{"compound": "spinel ZnIn2O4", "space_group": "Fd-3m", "method": "PET-MAD-S 1.6 (machine-learned potential)", "mean atomic volume [Å^3/atom]": 12.7}
{"compound": "Zn3SSeTe", "space_group": "P3m1", "system": "+0.75% biaxial strain in the (0001) plane", "method": "DFT (PBE)", "mean atomic volume [Å^3/atom]": 24.6}